First-principles data

compound, space group, system, method, result
ScZr4N5, "I4/m, tetragonal", "neutral v_Sc center, scandium chemical potential at its upper limit", DFT-r2SCAN, formation energy without structural relaxation 4.21 eV; Δμ_tot 0.0 μB
TbAgAs2, Pnma, "neutral Ag vacancy, Ag-rich", DFT-r2SCAN, formation energy without structural relaxation 0.80 eV; change in the non-4f part of the net moment 0.0 μB
CoBi3, P21/c, "neutral Bi vacancy, site 4e at 0.17 0.1 0.13, Bi-rich", r²SCAN+rVV10, formation energy without structural relaxation 1.00 eV; Δμ_tot 0.3 μB
SrAl2O(BO3)2, "R-3c, rhombohedral", "neutral v_B center, boron chemical potential at its upper limit", DFT-r2SCAN, formation energy without structural relaxation 11.81 eV; Δμ_tot 1 μB
ZrCoSi, "Pnma, orthorhombic", "neutral v_Co center, cobalt chemical potential at its upper limit", DFT-r2SCAN, formation energy without structural relaxation 2.04 eV; Δμ_tot -1.4 μB
marcasite FeTe2, -, "neutral v_Te center, tellurium chemical potential at its upper limit", DFT-r2SCAN, formation energy without structural relaxation 2.92 eV; Δμ_tot 2 μB
Mg2Rh5ZnB2, "P4/mbm, tetragonal", "neutral v_Rh center, Wyckoff 8j, x = 0.07, y = 0.22, z = 0.5, rhodium-rich growth", DFT-r2SCAN, formation energy without structural relaxation 2.30 eV; Δμ_tot 0.0 μB
BaMo3Se3, P63/m, "neutral Se vacancy, Se-rich", DFT-r2SCAN, formation energy without structural relaxation 3.68 eV; Δμ_tot 0.0 μB
SrSnS3, Pnma, "neutral S vacancy, site 4c at 0.35 0.25 0.5, S-rich", DFT-r2SCAN, formation energy without structural relaxation 2.60 eV; Δμ_tot 0.0 μB
Na8SnSb4, "Fd-3m, cubic", "neutral v_Sb center, antimony chemical potential at its upper limit", r²SCAN+rVV10, formation energy without structural relaxation 1.92 eV
Chevrel phase CaMo6S8, -, "neutral v_Ca center, calcium chemical potential at its upper limit", DFT-r2SCAN, formation energy without structural relaxation 5.07 eV; Δμ_tot 0.0 μB
Mo2N, Pmmn, "neutral N vacancy, N-rich", DFT-r2SCAN, formation energy without structural relaxation 2.09 eV; Δμ_tot 0.0 μB